Calculated properties

When Hf4V5 in I4/mmm is calculated with r2SCAN-L, the N(E) within ~0.2 eV of E<sub>F</sub> is 1.499 states/eV per atom, the spin polarization near the Fermi level is -22.73 % and the max. atomic spin moment m<sub>s</sub> is 1.720 Bohr magnetons. We ran HSE06 hybrid DFT on Ge<sub>2</sub>H<sub>12</sub>B<sub>2</sub>N<sub>2</sub> in P2<sub>1</sub>/c, No. 14 and found that its calculated smallest direct gap is 5.104 eV. We ran HSE06 hybrid DFT on Be<sub>3</sub>CdHg<sub>3</sub>S<sub>7</sub> in R3m, No. 160 (-0.5% uniaxial strain along [0001]) and found that its calculated energy gap is 1.26 eV. We ran DFT-LDA on CaAuBi in P6<sub>3</sub>mc, No. 186 (+1.5% biaxial strain in the (0001) plane) and found that its calculated energy gap is 0.00 eV. We ran WC on Li<sub>3</sub>Mg in Fm-3m, No. 225 (on the lattice of Li3Tl) and found that its N(E) within ~0.2 eV of E<sub>F</sub> is 0.513 states/eV per atom, its mean Fermi velocity ⟨v<sub>F</sub>⟩ is 7.456 10⁵ m/s, its G<sub>H</sub> is 7.30 GPa, its Young's modulus (Voigt–Reuss–Hill average) is 20.00 GPa, its elastic constant C<sub>11</sub> is 27.15 GPa and its elastic constant C<sub>12</sub> is 24.98 GPa. We ran SevenNet-l3i5 (machine-learned potential) on KTmSe<sub>2</sub> in R-3m, No. 166 and found that its elastic constant C<sub>44</sub> is 19.82 GPa, its Poisson's ratio (Hill) is 0.258, its longitudinal acoustic velocity (polycrystalline average) is 3.551 km/s, its aggregate shear-wave velocity V<sub>S</sub> is 2.029 km/s and its Debye temperature derived from elastic moduli is 218.9 K. When Tl2Ga2Se3S in Fmm2 is calculated with LAK, the calculated smallest direct gap is 1.186 eV. When Ba<sub>3</sub>SnS<sub>4</sub> in P4/mmm, No. 123 is calculated with DFT-LDA (remark: doubtful: it includes the strain energy of another functional's geometry), the ΔE<sub>f</sub> is -1.77 eV per atom. When Cd<sub>2</sub>HfTiO<sub>6</sub> in R3, No. 146 (-1.5% uniaxial strain along [0001]) is calculated with N12 (remark: doubtful), the hole effective mass m<sub>h</sub>* harmonically averaged over directions is 1.586 m_0. We ran HSE06 hybrid DFT on YRh<sub>2</sub>InGe in P4/nmm, No. 129 and found that its N(E) within ~0.2 eV of E<sub>F</sub> is 0.416 states/eV per atom. When BaAg<sub>2</sub>ZnSi in Imm2, No. 44 is calculated with PET-MAD-S 1.6 (machine-learned potential), the cell volume per atom is 22.8 A^3/atom. We ran TPSS on NaAu3HfTe4 in P-43m (+3.6% biaxial strain in the (001) plane, other dimensions held) and found that its electron effective mass m* is 0.13 m_0. When Zr<sub>2</sub>N<sub>2</sub>O in I4/mmm, No. 139 (+3% biaxial strain in the (100) plane) is calculated with DFT (PBEsol), the lowest ω<sub>opt</sub>(Γ) (< 0 if imaginary) is 160.7 cm-1, the mean high-frequency relative permittivity is 5.942 and the zero-frequency electronic refractive index (directional average) is 2.438. When MgPd<sub>5</sub>Cd<sub>2</sub> in I4/mmm, No. 139 is calculated with HSE06 hybrid DFT, the N(E) within ~0.2 eV of E<sub>F</sub> is 0.176 states/eV per atom. When γ-MgH<sub>2</sub> (+1.6% uniaxial strain along [010], other dimensions held) is calculated with DFT (PBEsol), the calculated energy gap is 3.48 eV. When FePtCu in Imm2, No. 44 (spins 120° spiral) is calculated with DFT (PBEsol), the calculated energy gap is 0.00 eV.